Calculated properties

Crystal	Symmetry	Method	Density [g cm⁻³]	Energy relative to the most stable decomposition products [meV atom⁻¹]	Density of states at the Fermi energy [per eV per atom]
Zr6O	P-31m	DFT (PBEsol)	6.78	14	0.60